First-principles data

| crystal | symmetry | system | theory | ionization potential [eV] |
|---|---|---|---|---|
| InGaAsSb | R3m | (11-20) surface, 6.4 Å film | RPBE | 4.54 |